Calculated properties

Crystal  Case  Functional  Remark  Result
a-InGaO (In:Ga = 2:1)  O atom (bonded to 3 In at 2.08 to 2.23 Å), defect-free, quenched sample 5  LAK on r2SCAN geometries  such values missed their lab check; a learned potential made the glass  ¹⁷O quadrupolar coupling constant C_Q 1.89 MHz
a-In–Ga–Zn–O with cation ratio In:Ga:Zn = 2:1:3  O atom (bonded to 2 In and 1 Zn; 2.67 Å from the defect) at an O vacancy holding one H (charge +1; as H on metal; the missing O was bonded to 3 In; nearest metals In at 2.1 Å, In at 2.2 Å, In at 2.6 Å, Ga at 2.7 Å and Ga at 3.2 Å)  HSE06 on r2SCAN geometries  such values missed their lab check; a learned potential made the glass  ¹⁷O quadrupolar coupling constant C_Q 5.36 MHz
a-InGaO (In:Ga = 1:5)  O atom (bonded to 1 In and 2 Ga; 3.94 Å from the defect) at an O vacancy holding two H (charge +2; as one H on metal and a hydroxyl; the missing O was bonded to 3 Ga; nearest metals Ga at 1.9 Å, Ga at 2.2 Å, Ga at 2.3 Å, In at 3.5 Å and Ga at 3.7 Å)  r²SCAN  such values missed their lab check; a learned potential made the glass  ¹⁷O quadrupolar coupling constant C_Q 4.66 MHz; asymmetry parameter η of the electric field gradient tensor 0.10
amorphous In-Ga-Zn oxide (In:Ga:Zn = 2:3:1)  O atom (bonded to 1 In and 2 Zn; 3.09 Å from the defect) at an O vacancy (charge +2; the missing O was bonded to 2 In and 2 Ga; nearest metals Ga at 2.4 Å, In at 2.5 Å, Ga at 2.6 Å, In at 2.9 Å and In at 3.6 Å)  r²SCAN  such values missed their lab check; a learned potential made the glass  ¹⁷O quadrupolar coupling constant C_Q -4.95 MHz; asymmetry parameter η of the electric field gradient tensor 0.66
amorphous In-Ga-Zn oxide (In:Ga:Zn = 4:1:1)  O atom (bonded to 2 In, 1 Ga and 1 Zn; 2.69 Å from the defect) at interstitial H (charge +1; as a hydroxyl; nearest metals In at 2.7 Å, Zn at 2.7 Å, Zn at 2.8 Å, In at 2.8 Å and In at 2.9 Å)  r²SCAN  such values missed their lab check; a learned potential made the glass  ¹⁷O quadrupolar coupling constant C_Q -3.05 MHz; asymmetry parameter η of the electric field gradient tensor 0.49
a-In–Ga–Zn–O with cation ratio In:Ga:Zn = 1:1:2  O atom (bonded to 2 In and 1 Ga; 2.89 Å from the defect) at an O vacancy with one H 2.4 Å away (charge -1; as H on metal; the missing O was bonded to 1 In, 1 Ga and 2 Zn; the metals nearest to the vacant site are Zn at 1.5 Å, Zn at 1.6 Å, In at 2.0 Å, Ga at 3.0 Å and Ga at 3.6 Å)  r²SCAN  such values missed their lab check; a learned potential made the glass; it may ionize in a larger cell; metals trap two of the electrons, and in HSE06 such forms are almost never as stable as charge +1; includes a lasting rearrangement of the glass; the sign means little, as η is near 1  ¹⁷O quadrupolar coupling constant C_Q -4.36 MHz; asymmetry parameter η of the electric field gradient tensor 0.99
amorphous In-Ga-Zn oxide (In:Ga:Zn = 1:4:1)  O atom (bonded to 1 In and 2 Ga; 2.53 Å from the defect) at an O vacancy holding two H (charge 0; as two H on metals; the missing O was bonded to 1 In, 1 Ga and 2 Zn; nearest metals Zn at 1.9 Å, Zn at 2.0 Å, In at 2.2 Å, Ga at 2.3 Å and Ga at 3.6 Å)  HSE06 on r2SCAN geometries  such values missed their lab check; a learned potential made the glass; includes a lasting rearrangement of the glass  ¹⁷O quadrupolar coupling constant C_Q 5.00 MHz
a-GaZnO (Ga:Zn = 1:1)  O atom (bonded to 1 Ga and 2 Zn; 3.01 Å from the defect) at an O vacancy (charge +2; the missing O was bonded to 2 Ga and 1 Zn; nearest metals Zn at 2.5 Å, Ga at 2.9 Å, Ga at 2.9 Å, Zn at 2.9 Å and Ga at 3.1 Å)  r²SCAN  such values missed their lab check; a learned potential made the glass; includes a lasting rearrangement of the glass  ¹⁷O quadrupolar coupling constant C_Q 4.57 MHz; asymmetry parameter η of the electric field gradient tensor 0.60
a-In–Ga–Zn–O with cation ratio In:Ga:Zn = 3:1:1  O atom (bonded to 2 In and 1 Ga; 3.96 Å from the defect) at an O vacancy holding one H (charge -1; as H on metal; the missing O was bonded to 3 In and 1 Zn; nearest metals In at 2.0 Å, Zn at 2.2 Å, In at 2.3 Å, In at 2.3 Å and Ga at 3.0 Å)  r²SCAN  such values missed their lab check; a learned potential made the glass; it may ionize in a larger cell; metals trap two of the electrons, and in HSE06 such forms are almost never as stable as charge +1; includes a lasting rearrangement of the glass  ¹⁷O quadrupolar coupling constant C_Q 4.61 MHz; asymmetry parameter η of the electric field gradient tensor 0.86
a-InGaO (In:Ga = 1:1)  O atom (bonded to 1 In and 2 Ga at 1.86 to 2.20 Å), defect-free, quenched sample 6  LAK on r2SCAN geometries  such values missed their lab check; a learned potential made the glass  ¹⁷O quadrupolar coupling constant C_Q 4.18 MHz
a-In–Ga–Zn–O with cation ratio In:Ga:Zn = 1:3:6  O atom (bonded to 2 Ga and 1 Zn at 1.85 to 2.02 Å) (the higher in coupling of 2 such), defect-free, quenched sample 5  r2SCAN with semicore states  such values missed their lab check; a learned potential made the glass  ¹⁷O quadrupolar coupling constant C_Q 5.15 MHz
amorphous In-Zn oxide (In:Zn = 1:2)  O atom (bonded to 4 In; 3.30 Å from the defect) at an O vacancy (charge 0; the missing O was bonded to 1 In and 3 Zn; nearest metals Zn at 1.6 Å, In at 1.6 Å, Zn at 2.2 Å, Zn at 2.8 Å and In at 3.3 Å)  HSE06 on r2SCAN geometries  such values missed their lab check; a learned potential made the glass; it may ionize in a larger cell  ¹⁷O quadrupolar coupling constant C_Q -1.61 MHz